{"formula": "Nb2O5", "sg": "C2/m", "xc": "HSE06", "min. O–1NN distance [Å]": 1.805, "longest O–neighbour distance in the first coordination sphere [Å]": 1.898}
{"formula": "C4Cl6Ge2O4Ru", "sg": "P21/c", "xc": "HSE06+D3", "min. O–1NN distance [Å]": 1.132, "longest O–neighbour distance in the first coordination sphere [Å]": 1.132}
{"formula": "TaNO", "sg": "C2/m", "xc": "r²SCAN", "min. O–1NN distance [Å]": 1.914, "longest O–neighbour distance in the first coordination sphere [Å]": 1.978}
{"formula": "TcPdO4", "sg": "P21/c", "xc": "r²SCAN", "min. O–1NN distance [Å]": 1.882, "longest O–neighbour distance in the first coordination sphere [Å]": 2.108}
{"formula": "K6Fe2O5", "sg": "Cm", "xc": "HSE06", "min. O–1NN distance [Å]": 1.849, "longest O–neighbour distance in the first coordination sphere [Å]": 1.888}
{"formula": "ordered Ta1.5Nb0.5O5", "sg": "Cm", "xc": "r²SCAN", "min. O–1NN distance [Å]": 1.876, "longest O–neighbour distance in the first coordination sphere [Å]": 2.208}
{"formula": "PbTi3O7", "sg": "P21/m", "xc": "r²SCAN", "min. O–1NN distance [Å]": 1.771, "longest O–neighbour distance in the first coordination sphere [Å]": 2.288}
{"formula": "Mg2Cd3ZnO6", "sg": "P2/m", "xc": "r²SCAN", "min. O–1NN distance [Å]": 1.917, "longest O–neighbour distance in the first coordination sphere [Å]": 2.549}